hexagonal potassium silver arsenide (K2AgAs) (space group P6_3/mmc)
functional: PET-MAD-S 1.6 (machine-learned potential)
formation energy per atom: -0.37 eV per atom

tetragonal Mg-In compound MgIn3 (space group P4/mmm), started as P4/mmm
functional: PBE
lattice parameter a: 3.357 angstrom
c: 9.107 angstrom
crystal density: 5.968 g/cm3
mean nearest-neighbor separation: 3.231 angstrom
smallest separation between any indium atom and another atom: 3.189 angstrom